Computed values

W (Im-3m), Pd on W's site by DFT (r2SCAN) (remark: the same calculation in PBEsol missed its lab check) → principal value of the isotropic elastic dipole tensor, P (positive = expansive) -1.2 eV
Ti$_5$Si$_3$ (No. 193), vacancy-mediated migration of Sn, on the Ti sublattice, in a pair with one Ti vacancy by RPBE on r2SCAN geometries (remark: not checked against measurements; an upper bound; activation energies built on it missed their lab check) → diffusion barrier along [001] 2.36 eV, upper bound on the 3D migration barrier 3.30 eV, energy of the highest solute–vacancy exchange transition state above the lowest-energy solute–vacancy pair 0.75 eV
zinc-blende GaAs (F-43m), Mn on Ga's site, with the pure elements as reservoirs by r2SCAN with HSE06 band edges (remark: not checked against measurements) → defect formation enthalpy with the Fermi energy at midgap 0.48 eV, stable charge state q at midgap E$_F$ -1 e
H-terminated Si(001)-(2×1) apart from the reaction site, with one subsurface As atom directly below the reaction site, reaction Cl* + H* → HCl(g) (recombinative desorption) at the two atoms of one dimer (Si-Cl and Si-H), A = 2.36 nm² per surface cell by RPBE//r2SCAN+rVV10 (remark: not checked against measurements; its electronic state is in doubt) → reaction energy with products at infinite separation 1.64 eV, energy needed to release the adsorbed product into the gas phase -0.05 eV